With SevenNet-l3i5+D3(BJ) (machine-learned potential), we obtain for YTaBr3Cl5 in P1 a bulk modulus K of 11 GPa. With DFT (PBEsol), we obtain for SnGeO4 in Cmmm a bulk modulus K of 211 GPa. With PBE+D3(BJ), we obtain for Hf2TiS3Se3 in P3m1 a bulk modulus K of 39 GPa. Calculations on TaNb5O15 in P1 with SevenNet-0+D3(BJ) (machine-learned potential) yield a bulk modulus K of 103 GPa. With MACE-MPA-0 (machine-learned potential), we obtain for MgAl7 in P-6m2 a bulk modulus K of 71 GPa. Calculations on CdMgZn2O4 in Amm2 with MACE-MPA-0 (machine-learned potential) yield a bulk modulus K of 96 GPa. Calculations on HgZnTeSe in P3m1 with Stillinger-Weber (force field) yield a bulk modulus K of 55 GPa. Calculations on Nb2Si3C5 in Imm2 with DFT (PBEsol) yield a bulk modulus K of 201 GPa. In experiments on PbTe (Fm-3m), the bulk modulus is 38.9 GPa (NaCl-type, 298 K, X-ray diffraction). With DFT-LDA, we obtain for rock-salt PbTe in Fm-3m a bulk modulus K of 49 GPa. With PET-OMat-S (machine-learned potential), we obtain for Rb4MoSe3S in R3m a bulk modulus K of 12 GPa. Calculations on Sn2Pb2Si4C5Ge3 in Pm with MACE-MPA-0 (machine-learned potential) yield a bulk modulus K of 80 GPa. With rigid-ion Morse (force field), we obtain for SnSiGe2O8 in Imm2 a bulk modulus K of 263 GPa. With SevenNet-0 (machine-learned potential), we obtain for SnGeSi4O12 in C2 a bulk modulus K of 31 GPa. Calculations on RbHgF3 in Pm-3m with DFT (PBE) yield a bulk modulus K of 50 GPa. Experimentally, Mg2Ge (Fm-3m) has a bulk modulus of 54.6 GPa (Voigt average from measured stiffnesses). Calculations on cubic Mg2Ge with r2SCAN meta-GGA yield a bulk modulus K of 57 GPa. Calculations on Si8GeCSn6 in Amm2 with PET-MAD-S 1.6 (machine-learned potential) yield a bulk modulus K of 69 GPa.